DFT results

RbAuBr4 (space group P21/c), (001) surface, 8.7 Å film; HSE06; ionization energy: 7.5 eV
CsIF (110) surface (space group I4/mmm, no. 139), 9.3 Å film; HSE12; ionization energy: 6.2 eV
KInS (001) surface (space group Cmcm, no. 63), 12.0 Å film; LDA; ionization energy: 3.9 eV
InAlSe2 (space group Cc), (010) surface, 4.3 Å film; HISS; ionization energy: 5.6 eV
Ba4PoI4 (space group C2/m), (110) surface, 9.2 Å film; N12; ionization energy: 2.4 eV
AgInSeTe (010) surface (space group Cc, no. 9), 4.4 Å film; HSE06; ionization energy: 6.2 eV
HgGeSe (010) surface (space group P2₁/m, no. 11), 5.9 Å film; PBEsol; ionization energy: 4.9 eV
SrZnO₂ (strontium zinc oxide) (space group R-3m, no. 166), (11-20) surface, 5.7 Å film; vdW-DF-cx; ionization energy: 3.8 eV